Computed values

amorphous In-Ga-Zn oxide (In:Ga:Zn = 1:4:1), Ga atom (bonded to 4 O; 3.60 Å from the defect) at an O vacancy (charge +2; the missing O was bonded to 3 Ga; nearest metals Ga at 1.7 Å, Ga at 2.3 Å, Ga at 2.3 Å, Ga at 3.4 Å and Ga at 3.6 Å) by HSE06 on r2SCAN geometries (remark: such values missed their lab check; a learned potential made the glass) => quadrupole coupling C_Q of ⁷¹Ga 30.2 MHz